When the Fe-Rh-Al compound FeRh2Al in #123 is calculated with PBEsol+SOC, the magnetic moment per atom is 1.04 μB/atom.
When the Ru-Co-Au compound Ru4CoAu4 in #139 ((100) in-plane biaxial strain of -1.2%) is calculated with PBEsol, the magnetic moment per atom is 0.35 μB/atom.
We ran MS2 on the Zr-Mn-Pt compound ZrMnPt2 in #123 and found that its magnetic moment per atom is 0.73 μB/atom.
When alpha-Fe (ε = -2.4% along [111], all other strain components zero) is calculated with LDA+SOC, the magnetic moment per atom is 2.00 μB/atom. Measurements on unstrained Fe (bcc, Im-3m) find a saturation moment per atom of 2.2 μB (0 K).
When the Mg-Pt-Ni compound MgPt2Ni in #123 (↑↓↑↓ spin stacking of (100) planes) is calculated with PBEsol (remark: doubtful), the magnetic moment per atom is 0.19 μB/atom.
When TlAgMnSnI6 in #146 is calculated with DSH, the magnetic moment per atom is 0.50 μB/atom.
When the Mn-V-Pt-Ni compound Mn2V3Pt2Ni3 in #123 is calculated with r²SCAN (remark: doubtful), the magnetic moment per atom is 0.75 μB/atom.
When the Ru-Al compound Ru5Al2 in #166 is calculated with mBEEF, the magnetic moment per atom is 0.29 μB/atom.
We ran MS0 on TiTaO4 in P21/c and found that its magnetic moment per atom is 0.17 μB/atom.
When the Mg-Sc-Ni compound Mg2ScNi9 in #166 ((0001) in-plane biaxial strain of +1%) is calculated with GAM, the magnetic moment per atom is 0.24 μB/atom.
We ran HSE06 on ordered VS0.5Se1.5 in #31 ((001) in-plane biaxial strain of -1.5%) and found that its magnetic moment per atom is 0.38 μB/atom.
We ran HSE06+D3(BJ) on α-oxygen (O) and found that its magnetic moment per atom is 1.00 μB/atom.
We ran PBEsol on the Ni-In compound Ni6In in #148 and found that its magnetic moment per atom is 0.32 μB/atom.
When Fe3Si2 in R-3m (-1.5% biaxial strain in the (0001) plane) is calculated with OFR2, the magnetic moment per atom is 0.98 μB/atom.
When NpSi in P21/m (+4.5% biaxial strain in the (100) plane) is calculated with MS-B86bl, the magnetic moment per atom is 0.00 μB/atom.
We ran MGGAC on the vanadium cobalt palladium nitride VCo2PdN in #123 and found that its magnetic moment per atom is 0.89 μB/atom.
We ran optB88-vdW on the Ta-Co compound Ta2Co7 in #12 and found that its magnetic moment per atom is 0.69 μB/atom.
We ran SCAN on ordered Hf0.5Ti0.5MoO4 in #10 and found that its magnetic moment per atom is 0.33 μB/atom.
When the iridium iron bismuth oxide IrFeBi2O8 in #65 is calculated with HSE06, the magnetic moment per atom is 0.45 μB/atom.
We ran GAM on the V-Cu-Ni compound V2Cu3Ni3 in #47 and found that its magnetic moment per atom is 0.65 μB/atom.
We ran PBEsol on Cs2FeF6 in P-3m1 (spins alternating (10-11) planes) and found that its magnetic moment per atom is 0.00 μB/atom.
When the Co-Pt compound CoPt in #164 ((0001) in-plane biaxial strain of +1%) is calculated with PBEsol, the magnetic moment per atom is 1.06 μB/atom. Experiment gives unstrained CoPt (tetragonal, P4/mmm) a saturation moment per atom of 1.18 μB (low temperature).
When Li2NiBr5 in Cm (+1.6% biaxial strain in the (010) plane) is calculated with HSE12, the magnetic moment per atom is 0.00 μB/atom.
We ran PBEsol+U on the europium silicide EuSi2 in #141 and found that its magnetic moment per atom is 2.33 μB/atom.
We ran r²SCAN on the strontium iron vanadium fluoride SrFeVF7 in #5 and found that its magnetic moment per atom is 0.00 μB/atom.
We ran MGGAC on TiFeIrZn in F-43m (spins up-up-down-down) and found that its magnetic moment per atom is 0.00 μB/atom.
We ran r²SCAN+rVV10 on the Hf-Zr-Ru-Co compound HfZrRuCo in #216 and found that its magnetic moment per atom is 0.27 μB/atom.
We ran TM on L12 PtNi3 in Pm-3m (+2% biaxial strain in the (111) plane) and found that its magnetic moment per atom is 0.65 μB/atom. As measured, unstrained PtNi3 (Cu3Au type, Pm-3m) has a saturation moment per atom of 0.415 μB (0 K, ordered state).
We ran rev-vdW-DF2 on ScMn2Ga4 in I4/mmm and found that its magnetic moment per atom is 0.57 μB/atom.
When VMnGaC in P63mc is calculated with LDA, the magnetic moment per atom is 0.35 μB/atom.
We ran r²SCAN on Eu2H3F in P-3m1 and found that its magnetic moment per atom is 2.33 μB/atom.
When MnNi3Co2 in Amm2 is calculated with PBEsol, the magnetic moment per atom is 1.16 μB/atom.